DFT results

surface reaction CH2CHCHCH* + O* ⟶ CH2CHCCH* + OH* on the Ir(100) slab
functional: rev-vdW-DF2
breaking C-H bond distance at the TS: 1.47 Å
r(H···O) of the newly forming bond in the transition structure: 1.24 Å
TS imaginary mode frequency with a frozen slab (absolute value): 1549 cm-1
net charge on the adsorbate at the saddle point (Bader partitioning): -0.95 e
ZPE difference between transition state and initial state: -0.18 eV